Simulation summary

[HSE06 ΔSCF on r2SCAN+rVV10 geometries] dehydrated amorphous SiO2 with strained, exposed Si sites and 1.4 free OH/nm², C atom (bonded to 3 H and Al; one of 2 alike) of intact adsorbed AlMe2Cl, coverage 0.69 per nm² (remark: not checked against measurements; one small patch, and a learned potential made the glass; the surface is metastable, as it has a lower form; at best metastable, as a reacted form is lower): shift in C 1s binding energy from that of C bonded to 3 H and Al in gas-phase dimethylaluminum chloride (DMAC) = -0.49 eV